NiPd (space group No. 166), (112̄0) slab, d_slab = 4.0 Å
functional: GGA-PBE
remark: doubtful: it includes the strain energy of another functional's geometry
surface energy: 1.7 J/m2

orthorhombic NiSi (space group No. 62), (001) slab, d_slab = 14.0 Å
functional: GGA-PBEsol
remark: doubtful: it includes the strain energy of another functional's geometry
surface energy: 2.1 J/m2

Mo₂Ti₂CN (space group No. 119), (100) slab, d_slab = 8.4 Å
functional: PET-OMAD-S (machine-learned potential)
surface energy: 2.1 J/m2

SnSi2 (space group I4/mmm), (110) surface, 11.8 Å film
functional: vdW-DF-cx
surface energy: 0.8 J/m2

alpha-GeTe (space group R3m), (11-20) surface, 16.9 Å film
functional: r²SCAN
remark: doubtful: it includes the strain energy of another functional's geometry
surface energy: 0.3 J/m2

CsCl-type RbI (space group No. 221), (110) slab, d_slab = 15.4 Å
functional: PBE+D4
remark: doubtful: it includes the strain energy of another functional's geometry
surface energy: 0.2 J/m2

ZrHfN₂ (space group No. 123), (110) slab, d_slab = 9.1 Å
functional: GGA-PBE
surface energy: 1.5 J/m2

α-WO₃ (space group No. 130), (100) slab, d_slab = 7.9 Å
functional: PET-OMat-S (machine-learned potential)
remark: doubtful
surface energy: 0.9 J/m2

NiHfSi₂ (space group No. 31), (100) slab, d_slab = 7.7 Å
functional: vdW-DF
remark: doubtful: it includes the strain energy of another functional's geometry
surface energy: 1.1 J/m2

TlAs (space group No. 216), (110) slab, d_slab = 6.7 Å
functional: r²SCAN
remark: doubtful: it includes the strain energy of another functional's geometry
surface energy: 0.4 J/m2

NbAs (space group No. 109), (100) slab, d_slab = 8.6 Å
functional: rev-vdW-DF2
remark: doubtful: it includes the strain energy of another functional's geometry
surface energy: 2.5 J/m2

Li2SbNbO6 (space group Amm2), (010) surface, 6.6 Å film
functional: MACE-MPA-0 (machine-learned potential)
surface energy: 0.1 J/m2